When boron in place of an tantalum atom in amorphous Cu50Ta50 (site-averaged) is calculated with PBEsol on r2SCAN geometries (remark: the same calculation in r2SCAN missed its lab check; a learned potential made the glass; other atoms move most in some hops; some hops don't start from their lowest state; some hops differ from the host atom's; only 1 site gave a value; sites were chosen for an easy hop of the host's atom), the vacancy-assisted diffusion activation energy measured from the Ta self-diffusion value (difference of migration barriers, less the binding to the vacancy) is 0.60 eV.
We ran RPBE on r2SCAN geometries on silver in place of an tantalum atom in amorphous Ni50Ta50 (site-averaged) (remark: the same calculation in r2SCAN missed its lab check; a learned potential made the glass; only 2 sites gave a value; sites were chosen for an easy hop of the host's atom) and found that its vacancy-assisted diffusion activation energy measured from the Ta self-diffusion value (difference of migration barriers, less the binding to the vacancy) is -0.26 eV.
When Re on Ta's site in amorphous Ir45Ta55 (mean over sites) is calculated with r²SCAN (remark: this method missed its lab check; a learned potential made the glass; only 2 sites gave a value; sites were chosen for an easy hop of the host's atom), the vacancy-assisted diffusion activation energy measured from the Ta self-diffusion value (difference of migration barriers, less the binding to the vacancy) is 1.36 eV.